{"formula": "dissociative electron ionisation of an isolated MoOCl(NH2) molecule into MoOCl⁺, neutral NH2 and 2 outgoing electrons", "xc": "PBE0-D3(BJ)//ωB97X-D3(BJ)", "remark": "not checked against measurements; a ground state's spin is unsure", "thermochemical onset at 0 K [eV]": 11.98}
{"formula": "dissociative electron capture by GeH(SiH3) in the gas phase giving GeH + SiH3⁻", "xc": "ωB97M-V//ωB97X-D3(BJ)", "remark": "not checked against measurements", "thermochemical onset at 0 K [eV]": 0.98}
{"formula": "gas-phase ion-pair formation e⁻ + Fe(C4H6)(CO)3 → Fe(CO)3⁻ + 1,3-C4H6⁺ + e⁻", "case": "ligand: butadiene", "xc": "r2SCAN-D4//ωB97X-D3(BJ)", "remark": "not checked against measurements; the double hybrid and the other functionals disagree; a ground state's spin is unsure", "thermochemical onset at 0 K [eV]": 9.36}
{"formula": "the gas-phase dissociative electron attachment e⁻ + SnCl3(O2CH) → SnCl3 + O2CH⁻", "xc": "B2GP-PLYP-D3(BJ)//ωB97X-D3(BJ)", "remark": "not checked against measurements", "thermochemical onset at 0 K [eV]": 0.12}
{"formula": "Cl-atom loss on electron ionization of gaseous ZrCl4(AsH3) (products: ZrCl3(AsH3)⁺ + Cl + 2 e⁻)", "xc": "ωB97M-V//ωB97X-D3(BJ)", "remark": "not checked against measurements", "thermochemical onset at 0 K [eV]": 11.20}
{"formula": "electron-attachment-induced NH2 loss from gas-phase TaCl2(NH2) giving TaCl2⁻", "xc": "CCSD(T)//ωB97X-D3(BJ)", "remark": "not checked against measurements; a ground state's spin is unsure", "thermochemical onset at 0 K [eV]": 2.77}
{"formula": "gas-phase ion-pair dissociation e⁻ + TiOI → TiO⁺ + I⁻ + e⁻", "xc": "r2SCAN-D4//ωB97X-D3(BJ)", "remark": "not checked against measurements", "thermochemical onset at 0 K [eV]": 7.23}
{"formula": "Br-atom loss on electron ionization of gaseous SiHCl2Br (products: SiHCl2⁺ + Br + 2 e⁻)", "xc": "CCSD(T)//ωB97X-D3(BJ)", "remark": "not checked against measurements", "thermochemical onset at 0 K [eV]": 11.73}
{"formula": "gas-phase dissociative electron attachment e⁻ + ZrCl3(SMe) → ZrCl3⁻ + SMe", "xc": "ωB97M-V//ωB97X-D3(BJ)", "remark": "not checked against measurements; a ground state's spin is unsure", "thermochemical onset at 0 K [eV]": 2.09}
{"formula": "gas-phase dissociative electron attachment e⁻ + SiH3Et → SiH3⁻ + C2H5", "xc": "CCSD(T)//ωB97X-D3(BJ)", "remark": "not checked against measurements", "thermochemical onset at 0 K [eV]": 2.19}
{"formula": "gas-phase dissociative ionization e⁻ + OPh → Ph + O⁺ + 2 e⁻", "case": "parent molecule: phenoxyl radical", "xc": "B2GP-PLYP-D3(BJ)//ωB97X-D3(BJ)", "remark": "not checked against measurements; spin-contaminated", "thermochemical onset at 0 K [eV]": 18.85}
{"formula": "the gas-phase dissociative electron attachment e⁻ + Zr(OtBu) → Zr⁻ + OtBu", "xc": "B2GP-PLYP-D3(BJ)//ωB97X-D3(BJ)", "remark": "not checked against measurements; spin-contaminated; an atom's spin-orbit lowering may be too small", "thermochemical onset at 0 K [eV]": 4.82}
{"formula": "F-atom loss on electron ionization of gaseous GaFBr (products: GaBr⁺ + F + 2 e⁻)", "xc": "ωB97M-V//ωB97X-D3(BJ)", "remark": "not checked against measurements", "thermochemical onset at 0 K [eV]": 12.68}
{"formula": "gas-phase dissociative ionization e⁻ + ZnCl(NEtMe) → Zn(NEtMe)⁺ + Cl + 2 e⁻", "xc": "r2SCAN-D4//ωB97X-D3(BJ)", "remark": "not checked against measurements", "thermochemical onset at 0 K [eV]": 11.65}
{"formula": "appearance of O⁺ from gaseous GaO2 under electron impact (co-products: GaO + 2 e⁻)", "xc": "B2GP-PLYP-D3(BJ)//ωB97X-D3(BJ)", "remark": "not checked against measurements", "thermochemical onset at 0 K [eV]": 16.83}
{"formula": "the gas-phase ion-pair formation e⁻ + MoO(NMe2) → MoO⁺ + NMe2⁻ + e⁻", "xc": "r2SCAN-D4//ωB97X-D3(BJ)", "remark": "not checked against measurements; a ground state's spin is unsure", "thermochemical onset at 0 K [eV]": 10.78}
{"formula": "gas-phase dissociative ionization e⁻ + TeH(OMe) → TeH + OCH3⁺ (rearranged) + 2 e⁻", "xc": "B2GP-PLYP-D3(BJ)//ωB97X-D3(BJ)", "remark": "not checked against measurements", "thermochemical onset at 0 K [eV]": 9.17}
{"formula": "the gas-phase dissociative electron attachment e⁻ + Ni(CO)2(CNMe) → Ni(CO)2 + CNMe⁻ (as loosely held pieces)", "case": "CNMe: methyl isocyanide", "xc": "B2GP-PLYP-D3(BJ)//ωB97X-D3(BJ)", "remark": "not checked against measurements", "thermochemical onset at 0 K [eV]": 2.11}
{"formula": "gas-phase dissociative electron attachment e⁻ + ReO(NMe2) → ReO + NMe2⁻", "xc": "r2SCAN-D4//ωB97X-D3(BJ)", "remark": "not checked against measurements; a ground state's spin is unsure; lacks the spin-orbit correction", "thermochemical onset at 0 K [eV]": 3.62}
{"formula": "the gas-phase dissociative ionization e⁻ + WSF → WF⁺ + S + 2 e⁻", "xc": "r2SCAN-D4//ωB97X-D3(BJ)", "remark": "not checked against measurements", "thermochemical onset at 0 K [eV]": 13.88}
{"formula": "dissociative attachment of a free electron to PH2Br (gas phase, products PHBr⁻ and H)", "xc": "B2GP-PLYP-D3(BJ)//ωB97X-D3(BJ)", "remark": "not checked against measurements", "thermochemical onset at 0 K [eV]": 1.68}
{"formula": "the gas-phase dissociative ionization e⁻ + Mo(cod)(CO) → Mo(cod)⁺ + CO + 2 e⁻", "case": "cod: 1,5-cyclooctadiene", "xc": "r2SCAN-D4//ωB97X-D3(BJ)", "remark": "not checked against measurements; a ground state's spin is unsure", "thermochemical onset at 0 K [eV]": 7.94}
{"formula": "GeFBr + Br⁻ channel of DEA to gaseous GeFBr2", "xc": "B2GP-PLYP-D3(BJ)//ωB97X-D3(BJ)", "remark": "not checked against measurements", "thermochemical onset at 0 K [eV]": -1.91}
{"formula": "the gas-phase ion-pair formation e⁻ + AlCl(NMe3) → AlCl⁻ + NMe3⁺ + e⁻", "xc": "B2GP-PLYP-D3(BJ)//ωB97X-D3(BJ)", "remark": "not checked against measurements", "thermochemical onset at 0 K [eV]": 8.25}